hydroxylated monoclinic HfO2(-111) surface with 2.3 terminal and 2.3 bridging OH groups per nm², inhibitor layer of (dimethylamino)trimethylsilane (bound by SiMe3(NMe2) + H* → SiC3H9* + C2H7N), 1.31 nm² cell, 0.8 molecules per nm² by r²SCAN+rVV10 => top of the occupied states of the slab on the absolute (vacuum) energy scale -6.65 eV, lowest unoccupied state of the slab, referenced to vacuum -1.98 eV
wurtzite-structure (B4) CoO(0001) with 5.7 bridging OH per nm², standing in for the native oxide of cobalt, inhibitor layer of trimethoxy(propyl)silane (bound by Si(nPr)(OMe)3 + H* → SiC5H13O2* + CH4O), 1.40 nm² cell, 0.7 molecules per nm² by r²SCAN+rVV10 => top of the occupied states of the slab on the absolute (vacuum) energy scale -4.24 eV, lowest unoccupied state of the slab, referenced to vacuum -3.29 eV
amorphous Al2O3 surface with an OH density of 7.2 nm⁻², full inhibitor layer of (3-aminopropyl)triethoxysilane (bound by APTES + H* → SiC7H18NO2* + C2H6O), 1.11 nm² cell, 0.9 molecules per nm² by r²SCAN+rVV10 (remark: one more molecule would fit; one patch of a glass that a learned potential made; the slab has a lower form) => top of the occupied states of the slab on the absolute (vacuum) energy scale -6.21 eV, lowest unoccupied state of the slab, referenced to vacuum -1.54 eV